{"compound": "W₂MoSi₆ (tungsten molybdenum silicide)", "space_group": "C222", "system": "(0 0 1) face, 6.6-Å-thick slab", "method": "DFT (PBE)", "remark": "doubtful: it includes the strain energy of another functional's geometry", "surface energy γ [J m⁻²]": 2.06}